Simulation summary

| compound | system | functional | remark | result |
|---|---|---|---|---|
| amorphous Ga-Zn oxide (Ga:Zn = 1:2) | Zn atom (bonded to 4 O; 3.58 Å from the defect) at an O vacancy (charge +2; the missing O was bonded to 1 Ga and 3 Zn; nearest metals Zn at 2.3 Å, Zn at 2.8 Å, Zn at 3.3 Å, Zn at 3.3 Å and Zn at 3.6 Å) | HSE06 on r2SCAN geometries | such values missed their lab check; a learned potential made the glass; includes a lasting rearrangement of the glass | ⁶⁷Zn quadrupole coupling C_Q (eQV_zz/h) 37.4 MHz |
| a-InZnO (In:Zn = 1:1) | Zn atom (neighbours O at 1.92, 1.94 and 1.95 Å; H at 1.65 Å; nearest metal In at 2.90 Å; 1.65 Å from the defect) at an O vacancy holding one H (charge +1; as H on metal; the missing O was bonded to 3 In and 1 Zn; nearest metals Zn at 1.8 Å, In at 2.2 Å, In at 2.3 Å, In at 2.8 Å and In at 2.9 Å) | LAK on r2SCAN geometries | such values missed their lab check; a learned potential made the glass | ⁶⁷Zn quadrupole coupling C_Q (eQV_zz/h) -12.3 MHz; quadrupolar asymmetry parameter ηQ 0.45 |
| amorphous In-Ga-Zn oxide (In:Ga:Zn = 5:1:6) | Zn atom (bonded to 4 O; 2.50 Å from the defect) at interstitial H (charge +1; as a hydroxyl; nearest metals Zn at 2.2 Å, In at 2.5 Å, Zn at 2.5 Å, In at 2.5 Å and In at 2.6 Å) | LAK on r2SCAN geometries | such values missed their lab check; a learned potential made the glass | ⁶⁷Zn quadrupole coupling C_Q (eQV_zz/h) 18.4 MHz |
| a-GaZnO (Ga:Zn = 1:5) | Zn atom (bonded to 4 O at 1.98 to 2.08 Å), sample 6, generated by quenching, no defect introduced | LAK on r2SCAN geometries | such values missed their lab check; a learned potential made the glass | ⁶⁷Zn quadrupole coupling C_Q (eQV_zz/h) -14.1 MHz |